First-principles data

Zn₄CdSeTe₄ (Imm2, orthorhombic) | SG4 | electron effective mass: 0.08 m0
Sn₃TiO₈ (Immm, orthorhombic) | r2SCAN | electron effective mass: 1.22 m0
NbTa₃O₁₀ (Cm, monoclinic) | PBEsol (remark: doubtful) | electron effective mass: 0.42 m0
C₄MnNSe₅ (C2/c, monoclinic) | rVV10 (remark: doubtful) | electron effective mass: 1.66 m0
C₁₀H₁₀O₄Se₂ (P-1, triclinic), on the lattice of C10H10O4S2 | r2SCAN+rVV10 (remark: doubtful) | electron effective mass: 1.54 m0
r-BN (R3m, rhombohedral), at 4.5 GPa | HSE06 | electron effective mass: 0.44 m0
VLi₃SSe₃ (R3m, rhombohedral) | HSE06 | electron effective mass: 2.05 m0
AgK₂AsSeS₃ (Cm, monoclinic) | r2SCAN | electron effective mass: 0.74 m0
SiO₂ (P6₃22, hexagonal), -1.6% uniaxial strain along [11-20] | TASK | electron effective mass: 0.59 m0; vs expt.: SiO2 (amorphous): electron mass 0.5 m_e (film, tunnelling effective mass, thermally grown thin oxide, Fowler-Nordheim tunnelling)
Ga₆AlAs₇ (R3m, rhombohedral) | r2SCAN | electron effective mass: 0.06 m0
Ga₇P₄As₃ (R3m, rhombohedral) | TASK | electron effective mass: 0.22 m0
Si₂H₇N₃O₂ (P-1, triclinic) | r2SCAN+D3(BJ) (remark: doubtful) | electron effective mass: 3.00 m0